First-principles data

## amorphous ternary oxide containing gallium and zinc in a mole ratio of 1 to 5, Zn atom (bonded to 4 O; 2.55 Å from the defect) at interstitial H (charge +1; as a hydroxyl; nearest metals Zn at 2.5 Å, Zn at 2.5 Å, Zn at 2.6 Å, Zn at 2.8 Å and Zn at 2.9 Å)
r2SCAN results
remark: such values missed their lab check; a learned potential made the glass; includes a lasting rearrangement of the glass
C_Q (e²qQ/h) of ⁶⁷Zn: 26.7 MHz
EFG asymmetry parameter η: 0.22

## amorphous multicomponent oxide with In, Ga and Zn cations in a mole ratio of 1:3:6, Zn atom (neighbours O at 1.90, 1.90 and 2.00 Å; H at 1.63 Å; nearest metal Zn at 2.82 Å; 1.63 Å from the defect) at interstitial H (charge -1; as H on metal; nearest metals Zn at 1.6 Å, Zn at 1.7 Å, Zn at 2.8 Å, Zn at 2.8 Å and Ga at 2.9 Å)
r2SCAN results
remark: such values missed their lab check; a learned potential made the glass; usually not the lowest form at this charge; includes a lasting rearrangement of the glass
C_Q (e²qQ/h) of ⁶⁷Zn: 8.3 MHz
EFG asymmetry parameter η: 0.78

## amorphous multicomponent oxide with In, Ga and Zn cations in a mole ratio of 2:1:3, Zn atom (bonded to 4 O; 3.90 Å from the defect) at an O vacancy holding one H (charge +1; as H on metal; the missing O was bonded to 2 In and 2 Zn; nearest metals Zn at 1.8 Å, In at 2.0 Å, In at 2.5 Å, Zn at 2.7 Å and In at 3.5 Å)
r2SCAN results
remark: such values missed their lab check; a learned potential made the glass
C_Q (e²qQ/h) of ⁶⁷Zn: -19.2 MHz
EFG asymmetry parameter η: 0.38

## amorphous ternary oxide containing gallium and zinc in a mole ratio of 1 to 1, Zn atom (bonded to 4 O; to 5 O without the defect; 3.78 Å from the defect) at interstitial H (charge -1; as H on metal; nearest metals Ga at 1.5 Å, Zn at 2.1 Å, Ga at 2.7 Å, Zn at 2.9 Å and Ga at 3.1 Å)
r2SCAN results
remark: such values missed their lab check; a learned potential made the glass; usually not the lowest form at this charge
C_Q (e²qQ/h) of ⁶⁷Zn: 41.1 MHz
EFG asymmetry parameter η: 0.69

## amorphous ternary oxide containing indium and zinc in a mole ratio of 1 to 5, Zn atom (bonded to 4 O at 1.93 to 2.05 Å), defect-free, quenched sample 5
HSE06 on r²SCAN geometries results
remark: such values missed their lab check; a learned potential made the glass
C_Q (e²qQ/h) of ⁶⁷Zn: 13.7 MHz

## amorphous ternary oxide containing gallium and zinc in a mole ratio of 1 to 2, Zn atom (bonded to 3 O; to 4 O without the defect; 2.47 Å from the defect) at an O vacancy (charge +2; the missing O was bonded to 4 Zn; nearest metals Zn at 2.4 Å, Zn at 2.5 Å, Zn at 2.7 Å, Zn at 2.8 Å and Zn at 3.2 Å)
LAK on r²SCAN geometries results
remark: such values missed their lab check; a learned potential made the glass
C_Q (e²qQ/h) of ⁶⁷Zn: 49.0 MHz